Si (Fd-3m), Tl on Si's site at the Frank partial of interstitial type, Burgers vector 1/3⟨111⟩, line along ⟨110⟩, fault plane (111), core structure: 5/7 ring, with every atom fourfold, one defect per 15.4 Å of line; DFT-r2SCAN (remark: this method missed its lab check); binding energy to the dislocation (positive if they attract, Fermi level at mid-gap, charge +1 at the core and -1 in the bulk): 1.17 eV; binding energy to the dislocation (positive if they attract, charge +1): 1.86 eV; binding energy to the dislocation (positive if they attract, charge 0): 1.36 eV; binding energy to the dislocation (positive if they attract, charge -1): 1.04 eV
short-circuited TiN(111)/Al₀.₆₇Sc₀.₃₃N(0001)/TiN(111) capacitor with a wurtzite film and Ti-terminated electrodes, 8 cation planes thick, ordered alloy with zigzag chains of the rarer cation, rock-salt TiN strained to fit the film, single domain, with 1/3 O added for each outermost cation at its top interface, polarized toward the top interface; RPBE on r2SCAN+rVV10 geometries (remark: the same calculation in HSE06 missed its lab check; the electrode is strained by up to 5.6%); electron barrier (interface that the polarization points away from): 0.57 eV; electron barrier (interface that the polarization points toward): 1.41 eV; hole barrier (interface that the polarization points away from): 2.45 eV; hole barrier (interface that the polarization points toward): 1.60 eV
reaction H₂* → 2 H* on Si-terminated TaSi₂(101̄2) precovered with 11.8 Si per nm², 1.53 nm² surface supercell; RPBE//rev-vdW-DF2 (remark: not checked against measurements); reaction energy (each species adsorbed separately): -1.05 eV
monoclinic YAl₃N₄ (Cm), Cd-on-Y substitution, atomically ordered alloy; DD-RSH-CAM (remark: this method missed its lab check on levels); emission width at 300 K (electron capture at charge 0): 0.53 eV
indium gallium oxide (amorphous, 1 In per 5 Ga), O atom (bonded to 1 In and 2 Ga; 2.62 Å from the defect) at an O vacancy holding two H (charge 0; as two H on metals; the missing O was bonded to 1 In and 2 Ga; nearest metals Ga at 1.6 Å, Ga at 2.1 Å, In at 2.4 Å, Ga at 3.2 Å and Ga at 3.6 Å); DFT-r2SCAN (remark: not checked against measurements; a learned potential made the glass; with the core hole its sign may differ); initial-state O 1s binding-energy shift (relative to its element's mean in the defect-free film): -0.41 eV; initial-state O 1s binding-energy shift (relative to the same atom without the defect): -0.06 eV
β-Ga2O3 (C2/m), Li on Ga's site next to N on O's site, charge +2, spin 1/2, on the Ga site with 4 O at a mean 1.84 Å and the O site with 3 Ga at a mean 1.87 Å, about C1 symmetry, nucleus: Ga with 3 O at 1.80 to 1.86 Å and 1 N at 2.06 Å, 2.06 Å from the atom with the most spin; DD-PBE0 on HSE06 geometries (remark: the isotropic part lacks core polarization); isotropic ⁶⁹Ga hyperfine coupling a: -2.51 MHz; axial ⁶⁹Ga hyperfine coupling b (A∥ = a + 2b): 7.54 MHz
second transition state for cleavage of the Ti–O bond in the TiO₂ cluster model Ti(OH)₃-OTi(OH)₃ by HF₂⁻ in water, 4 further explicit waters, etchant at 1 mol/L, a path on which the metal first binds the new group; at this point: Ti-F forms; ωB97M-V/SMD//B3LYP-D4; Ti-O Wiberg bond order (bond to the leaving group): 0.70; intrinsic atomic orbital charge on the central Ti: 1.41 e; intrinsic atomic orbital charge on the leaving O: -0.72 e; Ti-F Wiberg bond order (forming bond): 0.07
tetragonal (P42/nmc) ZrO2 with Sr on 3.12% of the cation sites and Nb on 6.25% of the cation sites, stress-free, one quasi-random Zr29Nb2SrO64 cell; DFT-HSE06 (remark: not checked against measurements; the tetragonal cell is distorted, and is tetragonal only on average); shortest edge of the pseudocubic cell: 5.087 Å; middle edge of the pseudocubic cell: 5.098 Å; longest edge of the pseudocubic cell: 5.223 Å
cuprite dicopper oxide, N-on-O substitution, total spin moment of 2 μB in the +1 charge state and 1 μB in the 0 charge state; DD-r2SCAN + one-dimensional multiphonon theory with HSE06 coupling (remark: the carrier changes its orbital on the way; from an extrapolated curve; such values missed their lab check badly, and real capture can be far faster); direct multiphonon capture cross-section at 300 K (hole capture at charge 0): 3.5e-15 cm²
β-Si3N4(0001) with 6.0 NH2 and 6.0 NH per nm², reaction N-Si(SiCl3)Cl2* + NH2 → N-Si(SiCl3)Cl(NH2)* + Cl (ligand's substitution by a radical; following N-H* + Si2Cl6 → N-Si(SiCl3)Cl2* + HCl; the grafted Si is bonded to one NH of the surface; SiCl3 = trichlorosilyl), 1.50 nm² cell; HSE06-D3(BJ)//r2SCAN+rVV10 (remark: not checked against measurements; a state is metallic, and so sensitive to the k-mesh; its electronic state is in doubt; the surface has already gained unpaired spins); adsorption energy before reaction (negative if bound): -0.74 eV
4H-carborundum (P6₃mc), complex formed by a P-on-Si substitution and a vanadium-on-Si substitution, 4H polytype, charge +1, spin 1/2, on the quasi-cubic site of Si and the quasi-cubic site of Si, about C1 symmetry, nucleus: Si with 4 C at 1.87 to 1.89 Å, 3.1 Å from the atom with the most spin; DFT-HSE06 (remark: the isotropic part lacks core polarization); principal ²⁹Si hyperfine value (smallest in size): -22.9 MHz; principal ²⁹Si hyperfine value (middle in size): -23.3 MHz; principal ²⁹Si hyperfine value (largest in size): -29.1 MHz
an extra Ir atom in amorphous ZrSiO4, charge +2, Fermi level at mid-gap, mean over cells' lowest sites; DD-PBE0 on r2SCAN geometries (remark: not checked against measurements; a learned potential made the glass); solution energy (against a free Ir atom): -3.69 eV
bare (1̄11) surface of monoclinic ZrO₂, band of the skeletal bend at N bonded to two C and two Zr (mixed with the antisymmetric Zr-N stretch of N bonded to two C and two Zr; skeletal bend at Zr bonded to N and six O; the lower in wavenumber of 2 such; one mode per cell) at the reacting site after the step SiMe3(NMe2) → SiMe3* + NMe2*, 1.3 nm² supercell; DFT-PBEsol (remark: such values missed their lab check in r2SCAN+rVV10; the product may have lower forms; less sure, as it couples to atoms that were held); harmonic wavenumber: 357 cm-1
reaction AlCl3* → AlCl2* + Cl* on Al-terminated θ-CuAl2(001) precovered with 2.2 hfac per nm², 1.83 nm² cell, hfac: hexafluoroacetylacetonate; r2SCAN+rVV10//rev-vdW-DF2 (remark: the same calculation in rev-vdW-DF2 missed its lab check on clean surfaces' barriers; the layer rearranges into a lower form than its reference; the surface itself rearranges; counts from the reactant's rearranged layer; the search may have missed a lower arrangement of the layer); activation barrier from the adsorbed reactant: 0.55 eV
Ru(0001) surface with a monolayer of hydrogen adsorbed at fcc hollow sites, surface Ru atom (bonded to 3 H and 9 Ru, and to Si of the adsorbate; 0.1 Å above the adsorbate-free surface's top heavy atom) beside intact adsorbed SiH3(NMe2), at a coverage of 0.99/nm²; r2SCAN on r2SCAN+rVV10 geometries; Bader charge of Ru (ground state): 0.21 e; Bader charge of Ru (with the core hole, counting its charge): -0.09 e
wurtzite GaN (P63mc), interstitial Pt, charge +1, spin 1/2, about C1 symmetry, nucleus: Pt with 3 N at 1.95 to 2.45 Å and 5 Ga at 2.23 to 2.67 Å, part of the defect and with the most spin; DFT-HSE06; net spin on the atom (in its Voronoi cell): 0.344 electrons; net s spin on the atom (in its PAW sphere): 0.001 electrons; net p spin on the atom (in its PAW sphere): 0.006 electrons; net d spin on the atom (in its PAW sphere): 0.328 electrons